{"compound": "hexagonal auric fluoride (AuF₃)", "space_group": "P6₁22, hexagonal", "method": "r2SCAN+rVV10", "average Bader volume per Au atom [Å³]": 16.6, "average Bader volume per F atom [Å³]": 14.2}
{"compound": "triclinic Sr₂Co₂O₅", "space_group": "P1, triclinic", "method": "r2SCAN+U", "average Bader volume per Sr atom [Å³]": 15.7, "average Bader volume per Co atom [Å³]": 9.4, "average Bader volume per O atom [Å³]": 13.6}
{"compound": "monoclinic Li₂ScPaTe₄", "space_group": "P2/m, monoclinic", "method": "r2SCAN+rVV10", "average Bader volume per Li atom [Å³]": 4.2, "average Bader volume per Sc atom [Å³]": 12.4, "average Bader volume per Pa atom [Å³]": 23.6, "average Bader volume per Te atom [Å³]": 43.4}
{"compound": "K2Ni2TeO6", "space_group": "C2/m", "method": "r2SCAN+U", "average Bader volume per K atom [Å³]": 17.9, "average Bader volume per Ni atom [Å³]": 9.3, "average Bader volume per Te atom [Å³]": 8.7, "average Bader volume per O atom [Å³]": 13.9}
{"compound": "orthorhombic Sc₅Ge₂Bi₂", "space_group": "Cmce, orthorhombic", "method": "r2SCAN", "average Bader volume per Sc atom [Å³]": 12.6, "average Bader volume per Ge atom [Å³]": 30.2, "average Bader volume per Bi atom [Å³]": 41.0}
{"compound": "Au6SnBi", "space_group": "Pmm2", "method": "r2SCAN", "average Bader volume per Au atom [Å³]": 20.3, "average Bader volume per Sn atom [Å³]": 19.5, "average Bader volume per Bi atom [Å³]": 22.1}
{"compound": "trigonal BaSrAg₂Zn₂", "space_group": "P3̄m1, trigonal", "method": "r2SCAN", "average Bader volume per Ba atom [Å³]": 30.0, "average Bader volume per Sr atom [Å³]": 20.6, "average Bader volume per Ag atom [Å³]": 31.6, "average Bader volume per Zn atom [Å³]": 25.3}
{"compound": "hexagonal AcNiZn", "space_group": "P6̄m2, hexagonal", "method": "r2SCAN", "average Bader volume per Ac atom [Å³]": 26.6, "average Bader volume per Ni atom [Å³]": 21.1, "average Bader volume per Zn atom [Å³]": 20.2}
{"compound": "rhombohedral Yb₃ScO₆", "space_group": "R3̄, rhombohedral", "method": "r2SCAN", "average Bader volume per Yb atom [Å³]": 12.7, "average Bader volume per Sc atom [Å³]": 8.3, "average Bader volume per O atom [Å³]": 14.8}
{"compound": "orthorhombic Sr₃Au₂Sn₃", "space_group": "Cmcm, orthorhombic", "method": "r2SCAN", "average Bader volume per Sr atom [Å³]": 20.5, "average Bader volume per Au atom [Å³]": 31.8, "average Bader volume per Sn atom [Å³]": 34.0}
{"compound": "monoclinic Y-114 (BaYCo₄O₇)", "space_group": "Cc, monoclinic", "method": "r2SCAN+U", "average Bader volume per Ba atom [Å³]": 24.4, "average Bader volume per Y atom [Å³]": 12.4, "average Bader volume per Co atom [Å³]": 10.6, "average Bader volume per O atom [Å³]": 14.0}
{"compound": "tetragonal Zr₂IrAl₈", "space_group": "P4/mmm, tetragonal", "method": "r2SCAN", "average Bader volume per Zr atom [Å³]": 16.4, "average Bader volume per Ir atom [Å³]": 39.7, "average Bader volume per Al atom [Å³]": 14.4}
{"compound": "C15 GdIr₂", "method": "r2SCAN", "average Bader volume per Gd atom [Å³]": 15.7, "average Bader volume per Ir atom [Å³]": 19.2}
{"compound": "rhombohedral Rb₂Sn₂O₃", "space_group": "R3̄m, rhombohedral", "method": "r2SCAN", "average Bader volume per Rb atom [Å³]": 26.8, "average Bader volume per Sn atom [Å³]": 29.5, "average Bader volume per O atom [Å³]": 16.9}
{"compound": "orthorhombic YMgNi₂In₄", "space_group": "Amm2, orthorhombic", "method": "r2SCAN", "average Bader volume per Y atom [Å³]": 16.5, "average Bader volume per Mg atom [Å³]": 7.6, "average Bader volume per Ni atom [Å³]": 18.9, "average Bader volume per In atom [Å³]": 24.3}
{"compound": "orthorhombic Sr₂InGeTe₅", "space_group": "Cmc2₁, orthorhombic", "method": "r2SCAN+rVV10", "average Bader volume per Sr atom [Å³]": 20.7, "average Bader volume per In atom [Å³]": 22.7, "average Bader volume per Ge atom [Å³]": 20.9, "average Bader volume per Te atom [Å³]": 42.1}
{"compound": "cubic K₂TiAt₆", "space_group": "Fm3̄m, cubic", "method": "r2SCAN+rVV10", "average Bader volume per K atom [Å³]": 25.8, "average Bader volume per Ti atom [Å³]": 11.3, "average Bader volume per At atom [Å³]": 53.2}
{"compound": "orthorhombic europic fluoride", "method": "r2SCAN", "average Bader volume per Eu atom [Å³]": 13.8, "average Bader volume per F atom [Å³]": 12.3}
{"compound": "monoclinic Rb₂PaU₂Se₆", "space_group": "C2/m, monoclinic", "method": "r2SCAN+rVV10", "average Bader volume per Rb atom [Å³]": 29.5, "average Bader volume per Pa atom [Å³]": 21.8, "average Bader volume per U atom [Å³]": 22.5, "average Bader volume per Se atom [Å³]": 38.8}
{"compound": "triclinic iron(II) diphosphate (Fe₂P₂O₇)", "space_group": "P1̄, triclinic", "method": "r2SCAN+U", "average Bader volume per Fe atom [Å³]": 10.5, "average Bader volume per P atom [Å³]": 2.7, "average Bader volume per O atom [Å³]": 13.8}
{"compound": "K2Li2PuS4", "space_group": "C2/m", "method": "r2SCAN", "average Bader volume per K atom [Å³]": 21.9, "average Bader volume per Li atom [Å³]": 3.4, "average Bader volume per Pu atom [Å³]": 18.9, "average Bader volume per S atom [Å³]": 34.8}
{"compound": "monoclinic Ta₃Mo", "space_group": "P2₁/m, monoclinic", "method": "r2SCAN", "average Bader volume per Ta atom [Å³]": 17.0, "average Bader volume per Mo atom [Å³]": 18.3}
{"compound": "monoclinic Sc₂At₂Cl", "space_group": "C2/m, monoclinic", "method": "r2SCAN+rVV10", "average Bader volume per Sc atom [Å³]": 17.1, "average Bader volume per At atom [Å³]": 50.0, "average Bader volume per Cl atom [Å³]": 29.7}
{"compound": "tetragonal CaAg₂Au₂", "space_group": "I4/mmm, tetragonal", "method": "r2SCAN", "average Bader volume per Ca atom [Å³]": 14.1, "average Bader volume per Ag atom [Å³]": 19.4, "average Bader volume per Au atom [Å³]": 26.8}